Task: estimate the MACE-MPA-0 (machine-learned potential) result for Ca6SiCO2 [Fm-3m] (remark: doubtful: the cell and its end members may not have kept one structure).
Answer: ΔE_mix vs. Pm3̄m Ca₃SiO and Pm3̄m Ca₃CO -5.546 meV per atom